- AuPt3Pd in C2/m, monoclinic: DFT (r2SCAN) CIELAB lightness 89, color coordinate a* 1, b* 6, chroma C* 6
- HgB2F6 in C2/c, monoclinic: r2SCAN+rVV10 Bader volume averaged over Hg sites 42.4 Å3, Bader volume averaged over B sites 1.3 Å3, Bader volume averaged over F sites 16.7 Å3